We ran DFT (r2SCAN) on a (100)-oriented surface of ScTiN₂ (space group P4/mmm) (top layer half a plane of ScN, then TiN) and found that its mean tensile surface stress (τ11 + τ22)/2 is 1.0 N/m.
When Ta-site Ti (Ti_Ta) in KNaSmTaO₅ (space group P4/nmm) (in the growth that favours it most) is calculated with r2SCAN with HSE06 band edges, the formation energy with the Fermi level at midgap is -0.27 eV.
We ran DFT (r2SCAN) on dilute Fe-site Y (Y_Fe) in oP10-iron tetraboride (remark: with a chemical potential of -0.53 eV for the replaced atom) and found that its solution energy relative to the elemental solute is 5.91 eV.
When Cu₂CdSnTe₄ (space group I4̄2m) is calculated with r2SCAN+rVV10, the Fermi-level density of states g(EF) in the presence of SOC is 0.006 per eV per atom.